Computed values

formula & symmetry & theory & result \\
\hline
rhombohedral ordered SrTe0.5S0.5 & R-3m, #166 & r2SCAN+rVV10 & average Bader charge of Sr 1.50 e; average Bader charge of Te -1.46 e; average Bader charge of S -1.54 e \\
monoclinic Fr5PaO5 & C2/m, #12 & HSE06 & calculated electronic band gap 2.29 eV \\
Nb2Co2Ir & P4/mbm & r²SCAN & bare Drude plasma energy 2.90 eV; minimum Drude plasma frequency over polarization directions 2.51 eV; lowest plasmon frequency 14.29 eV; solar absorptivity of the opaque material 42 %; daylight transmittance of a 10 nm film 15 %; width of the hyperbolic frequency range 0.00 eV \\
orthorhombic CaCo2GeC & Cmcm, #63 & r²SCAN & number of electrons in occupied 3d states per Co atom 7.9; centre of gravity of the occupied Co 3d states with respect to the Fermi energy -2.06 eV; number of electrons in occupied 4s states per Ge atom 1.5; centre of gravity of the occupied Ge 4s states with respect to the Fermi energy -9.26 eV; number of electrons in occupied 4p states per Ge atom 3.3; centre of gravity of the occupied Ge 4p states with respect to the Fermi energy -3.35 eV \\
tetragonal Cu3AlSe4 & I-42m, #121 & r²SCAN & minimum Cu–Se interatomic distance 2.38 angstrom; minimum Al–Se interatomic distance 2.40 angstrom \\
tetragonal SrLaMgNbO6 & I-4, #82 & r²SCAN & energy spacing of the two uppermost valence bands 0.00 eV \\
monoclinic Cu3B2P2O9(HPO4)(OH)2 & Cc, #9 & r2SCAN+U & E_hull 5 meV/atom; mass per unit volume 3.64 g/cm3 \\
Zr3SnCN & P-3m1 & r²SCAN & atomic volume 15.9 Å³ per atom \\
orthorhombic EuCuScS3 & Cmcm, #63 & r²SCAN & mean Bader basin volume V_Bader of Eu 19.2 Å³; mean Bader basin volume V_Bader of Cu 12.2 Å³; mean Bader basin volume V_Bader of Sc 10.2 Å³; mean Bader basin volume V_Bader of S 25.2 Å³ \\
orthorhombic Ba3CrO6 & Cmc21, #36 & r²SCAN & Pugh's ratio B/G 2.37; longitudinal sound velocity 3.54 km/s; transverse sound velocity 1.84 km/s; average elastic wave velocity vm 2.06 km/s; Debye temperature 225 K; amorphous limit of the lattice thermal conductivity 0.54 W/m-K \\
orthorhombic Mn2ZrWO8 & Cmmm, #65 & r2SCAN+U & energy separation to the next valence band of the same spin 0.43 eV \\
orthorhombic Ca3Ga3Si2 & Cmcm, #63 & r²SCAN & worst-axis ρ0λ 74.6 ×10⁻¹⁶ Ω m² \\